Simulation summary

Sr-Mg-Zn compound SrMg2Zn2 in #139, (100) face, film thickness 13.3 Å | r²SCAN | workfunction 3.3 eV
Ba-Rh-Au-Zn compound Ba4Rh2AuZn in #187, (11-20) face, film thickness 11.3 Å | r²SCAN | workfunction 2.5 eV
Y-Rh-Au compound YRhAu2 in #139, (100) face, film thickness 8.0 Å | r2SCAN+SOC | workfunction 3.9 eV
HfNi6Ge6 (hafnium nickel germanide) in #191, (10-11) face, film thickness 3.8 Å | GGA-PBEsol | workfunction 4.7 eV